Computed values

compound	space group	functional	result
Sn3S2Se4	P3m1	rev-vdW-DF2	energy of formation -0.39 eV per atom
Ru$_{4}$W	I4/m	MACE-MPA-0 (machine-learned potential)	bulk modulus 329 GPa